Zr₂Ir₂Cd [Immm, orthorhombic] | DFT (r2SCAN) | heat of formation: -0.7 eV/atom
Au₂HfAl [Fm3̄m, cubic] | r2SCAN+rVV10 | net magnetization: 0.0 μB per atom
Sr₂CuO₂Br(0001) [R3̄m, rhombohedral] | r2SCAN+rVV10 | surface energy γ: 0.6 J/m2
Cu₂₆Sb [Fm3̄m, cubic] | DFT (r2SCAN) | calculated energy band gap: 0.0 eV